{"formula": "PrMg(110) grown on SrTiO3(110), lattice match 2", "xc": "r2SCAN+rVV10", "shortest nearest-neighbour distance across the interface [angstrom]": 2.06, "interface dipole potential step ΔV [eV]": -0.382}
{"formula": "Fm-3m Pt(111) on Fm-3m Rb2Te(111), fit 2", "xc": "r2SCAN+rVV10", "shortest nearest-neighbour distance across the interface [angstrom]": 2.59, "interface dipole potential step ΔV [eV]": 4.47}
{"formula": "Rh(111) grown on WS2(0001)", "xc": "r2SCAN+rVV10", "shortest nearest-neighbour distance across the interface [angstrom]": 2.34, "interface dipole potential step ΔV [eV]": 0.466}
{"formula": "F-43m InSb(110) on C2/c SrGa4O7(001)", "xc": "r2SCAN+rVV10", "shortest nearest-neighbour distance across the interface [angstrom]": 2.15}
{"formula": "Pmmn Cu3Al(100) on P21/c LaVO4(011)", "xc": "r2SCAN+rVV10", "shortest nearest-neighbour distance across the interface [angstrom]": 1.79, "interface dipole potential step ΔV [eV]": 0.476}
{"formula": "MoSi2(110) grown on YSF(0001)", "xc": "r2SCAN+rVV10", "shortest nearest-neighbour distance across the interface [angstrom]": 1.83, "interface dipole potential step ΔV [eV]": -0.429}
{"formula": "hexagonal MoS2(0001) grown on SiO2(101) [P4_12_12]", "xc": "r2SCAN+rVV10", "shortest nearest-neighbour distance across the interface [angstrom]": 1.61, "interface dipole potential step ΔV [eV]": -1.94}
{"formula": "ZrSiSe(001) grown on Cu2CdSiTe4(110)", "xc": "r2SCAN+rVV10", "shortest nearest-neighbour distance across the interface [angstrom]": 2.35, "interface dipole potential step ΔV [eV]": -0.0434}